Simulation summary

- Ir2PtZn6 intermetallic (P6/mmm, hexagonal): r²SCAN formation energy -0.29 eV per atom
- V12GaAl3 intermetallic (Pmmm, orthorhombic): r²SCAN states at the Fermi level per eV per atom of its element (V 3d) 1.24, states at the Fermi level per eV per atom of its element (Ga 4s) 0.025, states at the Fermi level per eV per atom of its element (Ga 4p) 0.26, states at the Fermi level per eV per atom of its element (Al 3p) 0.30